Simulation summary

reaction Ru(C6H6)(chd)* → Ru(chd)* + C6H6* on Ru(0001) precovered with 7.5 O per nm², 1.59 nm² cell, chd: 1,3-cyclohexadiene by harmonic transition-state theory on RPBE//rev-vdW-DF2 (remark: any barrier to entering the layer is left out; DFT didn't follow the whole path; the saddle is mainly another motion than the bond's breaking; may be too fast, as any rise to the separated fragments isn't counted) => log₁₀ of the reaction probability per gas-surface collision at 300 °C, without blocking by the layer -21.6
Zn(C₂H₅)₂* dissociation into Zn(C₂H₅)* and C₂H₅* on F-precovered Mo(110) (10.7 F/nm²), 1.12 nm² of surface per periodic cell by harmonic transition-state theory on r2SCAN+rVV10//rev-vdW-DF2 (remark: the same calculation in rev-vdW-DF2 missed its lab check on clean surfaces' barriers; the layer has a lower arrangement that the search missed; the layer rearranges into a higher form than its reference, and a lower one may exist; no saddle, as the path falls straight to the products; may be too fast, as any rise to the separated fragments isn't counted) => log₁₀ of the reaction probability per gas-surface collision at 300 °C, without blocking by the layer 0.0
dissociation of adsorbed O₂ into 2 O adatoms on Ir(111) with PF₃ preadsorbed at 2.9 nm⁻², 1.03 nm² of surface per periodic cell by harmonic transition-state theory on rev-vdW-DF2 (remark: this method missed its lab check on clean surfaces' barriers; any barrier to entering the layer is left out) => log₁₀ of the reaction probability per gas-surface collision at 300 °C, without blocking by the layer 0.0